Q: What does r²SCAN give for Ta_Ga-doped α-Ga$_{2}$O$_{3}$ (R-3c) at 6.25% Ga-site occupancy (2.6×10^21 cm^-3) (periodic dopants in the neutral charge state, lattice vectors of the r2SCAN-relaxed undoped host, spin-orbit effects omitted) (remark: not checked against measurements; dopant states pin the Fermi level, so the carrier count is an estimate)?
A: The band velocity relative to the undoped band's (corrected for the array's band folding, conduction band, at the level that 0.5 electrons per dopant would reach) is 0.92, the spectral weight kept by the unfolded band (conduction band, at the level that 0.5 electrons per dopant would reach) is 90 %, the share of the band on Ta (conduction band, at the level that 0.5 electrons per dopant would reach) is 5.3 % and the share of the band on the replaced atom before doping (conduction band, at the level that 0.5 electrons per dopant would reach) is 3.2 %.

Task: estimate the LAK on r²SCAN geometries result for anatase TiO2 (I41/amd) with Sb on 3.12% of the Ti sites (9.1×10²⁰ cm⁻³) (periodic array of neutral dopants, at the undoped r2SCAN lattice, no spin-orbit coupling) (remark: not checked against measurements).
Answer: band velocity relative to the undoped band's (corrected for the array's band folding, at the Fermi surface) 0.96, spectral weight kept by the unfolded band (at the Fermi surface) 94 %, share of the band on Sb (at the Fermi surface) 0.1 % and share of the band on the replaced atom before doping (at the Fermi surface) 3.0 %

Q: What does TASK on r²SCAN geometries give for BP (F-43m) with Ge on 1.56% of the B sites (6.7×10²⁰ cm⁻³) (periodic array of neutral dopants, at the undoped r2SCAN lattice, no spin-orbit coupling) (remark: not checked against measurements)?
A: The band velocity relative to the undoped band's (corrected for the array's band folding, at the Fermi surface) is 1.01, the spectral weight kept by the unfolded band (at the Fermi surface) is 87 %, the share of the band on Ge (at the Fermi surface) is 4.2 % and the share of the band on the replaced atom before doping (at the Fermi surface) is 0.6 %.

Task: estimate the HSE06 on r²SCAN geometries result for AlAs (F-43m) with Te on 6.25% of the As sites (1.4×10²¹ cm⁻³) (periodic array of neutral dopants, at the undoped r2SCAN lattice, no spin-orbit coupling) (remark: not checked against measurements).
Answer: band velocity relative to the undoped band's (corrected for the array's band folding, at the Fermi surface) 1.03, spectral weight kept by the unfolded band (at the Fermi surface) 96 %, share of the band on Te (at the Fermi surface) 4.8 % and share of the band on the replaced atom before doping (at the Fermi surface) 2.2 %

Task: estimate the HSE06 on r²SCAN geometries result for 4H-SiC (space group P6₃mc) in which Tl replaces 6.25% of the C atoms (3.0×10²¹ cm⁻³) (neutral dopants periodically arranged on hexagonal sites (4 Si neighbors, symmetry 3m), undoped lattice constants from r2SCAN, SOC omitted) (remark: not checked against measurements; the structure may be peculiar to so small a cell; another form is close in energy, and other methods may prefer it).
Answer: band velocity relative to the undoped band's (corrected for the array's band folding, valence band, at the level that one hole per dopant would reach) 0.73, spectral weight kept by the unfolded band (valence band, at the level that one hole per dopant would reach) 64 %, share of the band on Tl (valence band, at the level that one hole per dopant would reach) 0.3 % and share of the band on the replaced atom before doping (valence band, at the level that one hole per dopant would reach) 4.6 %

Task: estimate the LAK on r²SCAN geometries result for I-substituted ZnTe (F-43m, Te-site dopant fraction 6.25%, dopant concentration 1.1×10²¹ cm⁻³) (without spin-orbit coupling, r2SCAN+rVV10 cell size and shape kept as before doping, periodically spaced neutral dopants) (remark: not checked against measurements).
Answer: band velocity relative to the undoped band's (corrected for the array's band folding, at the Fermi surface) 0.97, spectral weight kept by the unfolded band (at the Fermi surface) 95 %, share of the band on I (at the Fermi surface) 3.8 % and share of the band on the replaced atom before doping (at the Fermi surface) 2.8 %

Q: What does r²SCAN give for GaAlAs$_{2}$:S (P-4m2, [S] = 6.8×10²⁰ cm⁻³, 3.12% of As sites) (ordered alloy, neutral dopants in a periodic supercell, undoped r2SCAN lattice parameters, without SOC) (remark: not checked against measurements)?
A: The band velocity relative to the undoped band's (corrected for the array's band folding, at the Fermi surface) is 0.97, the spectral weight kept by the unfolded band (at the Fermi surface) is 90 %, the share of the band on S (at the Fermi surface) is 3.6 % and the share of the band on the replaced atom before doping (at the Fermi surface) is 1.1 %.

Task: estimate the TASK on r²SCAN+rVV10 geometries result for R3m γ-InSe with 6.25% As_Se (As concentration 1.1×10²¹ cm⁻³) (bulk layered material, dopants in the neutral charge state, periodically repeated, on the site beside 3 In below the midplane of its layer (along z), pristine-host r2SCAN+rVV10 cell, 3m point symmetry, without SOC) (remark: not checked against measurements; another form is close in energy, and other methods may prefer it; the mass is rough, as the band is strongly mixed).
Answer: band velocity relative to the undoped band's (corrected for the array's band folding, at the Fermi surface) 1

Q: What does LAK on r²SCAN geometries give for Lu-doped ZnO (P63mc, 1.39% of Zn sites substituted, 5.9×10²⁰ cm⁻³) (periodic dopants in the neutral charge state, lattice vectors of the r2SCAN-relaxed undoped host, spin-orbit effects omitted) (remark: not checked against measurements)?
A: The band velocity relative to the undoped band's (corrected for the array's band folding, at the Fermi surface) is 1, the spectral weight kept by the unfolded band (at the Fermi surface) is 99 %, the share of the band on Lu (at the Fermi surface) is 0.8 % and the share of the band on the replaced atom before doping (at the Fermi surface) is 0.7 %.

Task: estimate the HSE06 on r²SCAN geometries result for Pmc21 MgZnO$_{2}$ doped with 1.3×10^21 cm^-3 Sn on Zn sites (6.25% substitution) (ordered alloy, neutral dopants in a periodic supercell, undoped r2SCAN lattice parameters, without SOC) (remark: not checked against measurements).
Answer: band velocity relative to the undoped band's (corrected for the array's band folding, conduction band, at the level that one electron per dopant would reach) 0.87, spectral weight kept by the unfolded band (conduction band, at the level that one electron per dopant would reach) 73 %, share of the band on Sn (conduction band, at the level that one electron per dopant would reach) 6.6 % and share of the band on the replaced atom before doping (conduction band, at the level that one electron per dopant would reach) 1.9 %

Q: What does TASK on r²SCAN geometries give for diamond (Fd-3m) with As on 1.56% of the C sites (2.8×10²¹ cm⁻³) (periodic array of neutral dopants, at the undoped r2SCAN lattice, no spin-orbit coupling) (remark: not checked against measurements)?
A: The band velocity relative to the undoped band's (corrected for the array's band folding, at the Fermi surface) is 0.96, the spectral weight kept by the unfolded band (at the Fermi surface) is 95 %, the share of the band on As (at the Fermi surface) is 7.6 % and the share of the band on the replaced atom before doping (at the Fermi surface) is 1.6 %.

Q: What does r²SCAN give for Si-substituted AlP (F-43m, Al-site dopant fraction 6.25%, dopant concentration 1.5×10²¹ cm⁻³) (periodic dopants in the neutral charge state, lattice vectors of the r2SCAN-relaxed undoped host, spin-orbit effects omitted) (remark: not checked against measurements)?
A: The band velocity relative to the undoped band's (corrected for the array's band folding, at the Fermi surface) is 0.93, the spectral weight kept by the unfolded band (at the Fermi surface) is 92 %, the share of the band on Si (at the Fermi surface) is 9.4 % and the share of the band on the replaced atom before doping (at the Fermi surface) is 3.6 %.

Q: What does TASK on r²SCAN geometries give for S-substituted InSb (F-43m, 3.12% S occupancy on the Sb site, 4.5×10²⁰ cm⁻³) (without spin-orbit coupling, r2SCAN+rVV10 cell size and shape kept as before doping, periodically spaced neutral dopants) (remark: not checked against measurements)?
A: The band velocity relative to the undoped band's (corrected for the array's band folding, at the Fermi surface) is 0.88, the spectral weight kept by the unfolded band (at the Fermi surface) is 79 %, the share of the band on S (at the Fermi surface) is 4.0 % and the share of the band on the replaced atom before doping (at the Fermi surface) is 1.6 %.

Q: What does HSE06 on r²SCAN geometries give for Pb-doped InGaZnO$_{4}$ (R3m, 25% of Zn sites substituted, 3.1×10²¹ cm⁻³) (layered Ga/Zn ordering, periodically repeated neutral impurities of C$_{s}$ symmetry, r2SCAN lattice of the pure host crystal, spin-orbit coupling not included) (remark: not checked against measurements; the host is distorted throughout the cell)?
A: The band velocity relative to the undoped band's (corrected for the array's band folding, conduction band, at the level that one electron per dopant would reach) is 0.85, the spectral weight kept by the unfolded band (conduction band, at the level that one electron per dopant would reach) is 64 %, the share of the band on Pb (conduction band, at the level that one electron per dopant would reach) is 8.5 % and the share of the band on the replaced atom before doping (conduction band, at the level that one electron per dopant would reach) is 2.0 %.

Task: estimate the TASK on r²SCAN geometries result for Be-substituted SiGe (F-43m, Ge-site dopant fraction 6.25%, dopant concentration 1.5×10²¹ cm⁻³) (ordered alloy, neutral dopants in a periodic supercell, undoped r2SCAN lattice parameters, without SOC) (remark: not checked against measurements).
Answer: band velocity relative to the undoped band's (corrected for the array's band folding, at the Fermi surface) 0.99, spectral weight kept by the unfolded band (at the Fermi surface) 81 %, share of the band on Be (at the Fermi surface) 3.7 % and share of the band on the replaced atom before doping (at the Fermi surface) 3.8 %

Q: What does LAK on r²SCAN geometries give for C-substituted AlP (F-43m, 1.56% C occupancy on the P site, 3.8×10²⁰ cm⁻³) (periodic dopants in the neutral charge state, lattice vectors of the r2SCAN-relaxed undoped host, spin-orbit effects omitted) (remark: not checked against measurements)?
A: The band velocity relative to the undoped band's (corrected for the array's band folding, at the Fermi surface) is 0.98, the spectral weight kept by the unfolded band (at the Fermi surface) is 98 %, the share of the band on C (at the Fermi surface) is 1.6 % and the share of the band on the replaced atom before doping (at the Fermi surface) is 1.3 %.

Q: What does TASK on r²SCAN geometries give for Ti-doped Zn$_{2}$SnO$_{4}$ (P$_{4122}$), 25% Ti_Sn, 3.1×10²¹ cm⁻³ (periodic dopants in the neutral charge state, lattice vectors of the r2SCAN-relaxed undoped host, spin-orbit effects omitted) (remark: not checked against measurements)?
A: The band velocity relative to the undoped band's (corrected for the array's band folding, conduction band, at the level that one electron per dopant would reach) is 0.93, the spectral weight kept by the unfolded band (conduction band, at the level that one electron per dopant would reach) is 80 %, the share of the band on Ti (conduction band, at the level that one electron per dopant would reach) is 7.0 % and the share of the band on the replaced atom before doping (conduction band, at the level that one electron per dopant would reach) is 6.4 %.

Task: estimate the TASK on r²SCAN geometries result for MgZnO2 (Pmc21) with In on 12.5% of the Zn sites (2.6×10²¹ cm⁻³) (ordered alloy, periodic array of neutral dopants, at the undoped r2SCAN lattice, no spin-orbit coupling) (remark: not checked against measurements; the mass is rough, as the band is strongly mixed).
Answer: band velocity relative to the undoped band's (corrected for the array's band folding, at the Fermi surface) 0.95

Task: estimate the r²SCAN result for Si-substituted GaSb (F-43m, 1.56% Si occupancy on the Sb site, 2.7×10²⁰ cm⁻³) (without spin-orbit coupling, r2SCAN+rVV10 cell size and shape kept as before doping, periodically spaced neutral dopants) (remark: not checked against measurements).
Answer: band velocity relative to the undoped band's (corrected for the array's band folding, at the Fermi surface) 0.99, spectral weight kept by the unfolded band (at the Fermi surface) 99 %, share of the band on Si (at the Fermi surface) 0.8 % and share of the band on the replaced atom before doping (at the Fermi surface) 1.2 %

Q: What does TASK on r²SCAN geometries give for AlSb (F-43m) with Ge on 6.25% of the Sb sites (1.1×10²¹ cm⁻³) (periodic array of neutral dopants, at the undoped r2SCAN+rVV10 lattice, no spin-orbit coupling) (remark: not checked against measurements)?
A: The band velocity relative to the undoped band's (corrected for the array's band folding, at the Fermi surface) is 1, the spectral weight kept by the unfolded band (at the Fermi surface) is 93 %, the share of the band on Ge (at the Fermi surface) is 8.4 % and the share of the band on the replaced atom before doping (at the Fermi surface) is 5.4 %.

Q: What does r²SCAN give for InGaZnO4 (R3m) with As on 11.1% of the Ga sites (1.4×10²¹ cm⁻³) (crystal with Ga and Zn in separate layers, periodic array of neutral dopants, at the undoped r2SCAN lattice, site symmetry m, no spin-orbit coupling) (remark: not checked against measurements; another form is close in energy, and other methods may prefer it)?
A: The band velocity relative to the undoped band's (corrected for the array's band folding, conduction band, at the level that one electron per dopant would reach) is 0.91, the spectral weight kept by the unfolded band (conduction band, at the level that one electron per dopant would reach) is 81 %, the share of the band on As (conduction band, at the level that one electron per dopant would reach) is 3.0 % and the share of the band on the replaced atom before doping (conduction band, at the level that one electron per dopant would reach) is 1.8 %.

Q: What does TASK on r²SCAN geometries give for Se-substituted BAs (F-43m, As-site dopant fraction 6.25%, dopant concentration 2.3×10²¹ cm⁻³) (periodic dopants in the neutral charge state, lattice vectors of the r2SCAN-relaxed undoped host, spin-orbit effects omitted) (remark: not checked against measurements)?
A: The band velocity relative to the undoped band's (corrected for the array's band folding, at the Fermi surface) is 0.98, the spectral weight kept by the unfolded band (at the Fermi surface) is 91 %, the share of the band on Se (at the Fermi surface) is 8.3 % and the share of the band on the replaced atom before doping (at the Fermi surface) is 3.5 %.

Task: estimate the r²SCAN result for Pmc21 MgZnO$_{2}$ doped with 1.3×10^21 cm^-3 F on O sites (3.12% substitution) (ordered alloy, periodic array of neutral dopants, site beside 2 Mg and 2 Zn, at the undoped r2SCAN lattice, site symmetry m, no spin-orbit coupling) (remark: not checked against measurements; another form is close in energy, and other methods may prefer it).
Answer: band velocity relative to the undoped band's (corrected for the array's band folding, at the Fermi surface) 0.98, spectral weight kept by the unfolded band (at the Fermi surface) 97 %, share of the band on F (at the Fermi surface) 1.5 % and share of the band on the replaced atom before doping (at the Fermi surface) 2.1 %

Task: estimate the r²SCAN result for cubic SrTiO3 (Pm-3m) with Sn on 3.7% of the Ti sites (6.2×10²⁰ cm⁻³) (periodic array of neutral dopants, at the undoped r2SCAN lattice, no spin-orbit coupling) (remark: not checked against measurements; forms that distort the whole host were lower).
Answer: band velocity relative to the undoped band's (corrected for the array's band folding, conduction band, at the level that one electron per dopant would reach) 1.01, spectral weight kept by the unfolded band (conduction band, at the level that one electron per dopant would reach) 75 %, share of the band on Sn (conduction band, at the level that one electron per dopant would reach) 0.0 % and share of the band on the replaced atom before doping (conduction band, at the level that one electron per dopant would reach) 3.6 %